First-principles data

one-shot HSE06 on r2SCAN+rVV10 orbitals and geometries run on m-HfO2 (100) slab in vacuum (P21/c, 6 cation layers), without adsorbed species (remark: not checked against measurements) finished: surface energy σ (mean of both faces) = 1.83 J/m², total energy relative to the bulk m-phase (P21/c) = 516.7 meV per cation
LDA on r2SCAN+rVV10 geometries run on unsupported 12-cation-layer ZrO2 (100) slab cleaved from the antipolar Pbca phase, indexing cell: 10.1 × 5.3 × 5.1 Å, adsorbates: none (remark: not checked against measurements) finished: surface energy σ (mean of both faces) = 1.94 J/m², total energy relative to the bulk m-phase (P21/c) = 296.9 meV per cation, E_rel of the parent crystal (reference: bulk monoclinic P21/c) = 26.4 meV per cation, magnitude of the vacuum-level step across the film = 0.01 eV